crystal	symmetry	system	method	remark	isotropic ²⁹Si hyperfine parameter A_iso [MHz]	anisotropic ²⁹Si hyperfine constant b (A∥ = a + 2b) [MHz]
diamond cubic Si	Fd-3m	Mn on Si's site, charge -1, spin 2, about Cs symmetry, nucleus: Si with 3 Si at 2.33 Å and 1 Mn at 2.43 Å, 2.43 Å from the atom with the most spin	PBEsol on HSE06 geometries	may be spin-contaminated; the isotropic part lacks core polarization	17.7	-1.31
4H-SiC	P63mc	Ni on Si's site, 4H polytype, charge -1, spin 3/2, on the hexagonal site of Si, about C3v symmetry, nucleus: Si with 4 C at 1.85 to 1.90 Å, 3.08 Å from the atom with the most spin, mean of 3 alike	DD-PBE0 on HSE06 geometries	the isotropic part lacks core polarization	-0.91	-0.56